DFT results

Formula  Space group  Case  Theory  Remark  Most stable charge state (at the core, Fermi level at mid-gap) [e]  Most stable charge state (in the bulk, Fermi level at mid-gap) [e]  Transition level above the bulk valence band (0/-1, at the core) [eV]  Transition level above the bulk valence band (0/-1, in the bulk) [eV]
cubic Si  Fd-3m, No. 227  Cr dopant on the Si lattice site at the Shockley partial with 90° between its line and Burgers vector, Burgers vector 1/6⟨112⟩, line along ⟨110⟩, glide plane (111), core structure: glide set, with the single-period reconstruction, one defect per 15.4 Å of line  HSE06 on r2SCAN geometries  not checked against measurements  -1  0.00  0.43  0.88